DFT results

pristine molybdenum (110) substrate, surface Mo atom (bonded to 10 Mo, and to Cl and W of the adsorbate; 0.1 Å above the adsorbate-free surface's top heavy atom) beside intact adsorbed WOCl4, adsorbed at an areal density of 0.89/nm² by r2SCAN ΔSCF on r2SCAN+rVV10 geometries (remark: its lab check passed, but had no case like this; partly dissociated, with a bond stretched by over 18%; at best metastable, as a reacted form is lower) → core-level Mo 3d5/2 binding energy (from the Fermi level, calibrated to one measured line) 227.69 eV, core-level Mo 3d5/2 binding-energy shift (relative to the substrate's own line) -0.20 eV, initial-state part of the Mo 3d5/2 shift (relative to the substrate's own line) -0.04 eV, final-state (screening) part of the Mo 3d5/2 shift (relative to the substrate's own line) -0.16 eV
ordered Ga₀.₇₅Al₀.₂₅P (P-43m, #215), Pt interstitial defect (Ptᵢ), ordered alloy by r2SCAN with HSE06 band edges (remark: a lower state may be missing; spin-orbit coupling matters here, and is left out; less sure for a partly filled d or f shell) → transition level above valence band (+1/0) 0.54 eV, transition level below conduction band (+1/0) 1.74 eV
InGaZnO4 (P2/m), Al on Zn's site next to interstitial O, with its cations ordered, net spin 1 μB at charge 0 and 0 μB at charge -1 by r2SCAN (remark: one charge is never the lowest (negative U); such barriers missed their lab check, and real ones can be far lower) → classical capture barrier from the configuration-coordinate curves (electron capture at charge 0) 0.06 eV, Marcus capture barrier (electron capture at charge 0) 0.03 eV, Marcus capture barrier (hole capture at charge -1) 0.01 eV
bare MgO(100), O atom (in C5HF6O2; bonded to C, and to Mg of the surface; accepting an H bond from O; one of 2 alike) of reacted hexafluoroacetylacetone (enol) (split into C5HF6O2 (on Mg) and H (on O)), coverage 0.71 per nm² by r2SCAN ΔSCF on r2SCAN+rVV10 geometries (remark: its lab check passed, but had no case like this; other products may be lower) → initial-state part of the O 1s shift (relative to the substrate's own line) 2.54 eV
a regular Zn-O bond near the interface of amorphous Al2O3 on ZnO(11-20), 0.1 Å into the ZnO from interface 1, total charge 0, reaction: Zn-O + H2 → Zn-H + H-O by r2SCAN (remark: one path at one site in one model; the reactants have a lower arrangement; only H's modes are counted, with one too many at the saddle; not checked against measurements) → zero-point correction to the forward barrier (with hydrogen) 0.027 eV, zero-point correction to the forward barrier (with deuterium) 0.019 eV, zero-point correction to the reverse barrier (with hydrogen) -0.011 eV, zero-point correction to the reverse barrier (with deuterium) -0.008 eV, zero-point correction to the reaction energy (with hydrogen) 0.037 eV, zero-point correction to the reaction energy (with deuterium) 0.026 eV
non-crystalline Ga-Zn oxide of metal composition Ga:Zn = 1:5, Zn atom (bonded to 4 O at 1.91 to 2.08 Å), melt-quench model no. 7, without defects by r2SCAN with semicore states (remark: such values missed their lab check; a learned potential made the glass) → quadrupole coupling C_Q of ⁶⁷Zn -25.9 MHz
amorphous In-Ga-Zn-O (In:Ga:Zn = 2:3:1), O atom (bonded to 1 In, 2 Ga and 1 Zn; 3.92 Å from the defect) at an O vacancy with one H 6.0 Å away (charge -1; as H on metal; the missing O was bonded to 1 In and 2 Ga; the metals nearest to the vacant site are In at 2.0 Å, Zn at 2.3 Å, Ga at 2.5 Å, Ga at 3.0 Å and In at 3.1 Å) by HSE06 on r2SCAN geometries (remark: such values missed their lab check; a learned potential made the glass; it may ionize in a larger cell; metals trap two of the electrons, and in HSE06 such forms are almost never as stable as charge +1) → quadrupole coupling C_Q of ¹⁷O -3.14 MHz
Ir(111) surface with a (2×2) overlayer of O in fcc hollows at 0.25 ML coverage, band of the umbrella of CH3 bonded to Pt (the lower in wavenumber of 2 such; 2 modes per cell) at the reacting site after the step Pt(MeCp)Me3 → C9H15Pt* + H* (Pt(MeCp)Me3 dissociates at a C-H bond of the ring's methyl), cell area 1.0 nm² by r2SCAN+rVV10 (remark: not checked against measurements; the product may have lower forms) → infrared intensity (per cell, field normal to the surface) 1.9 km/mol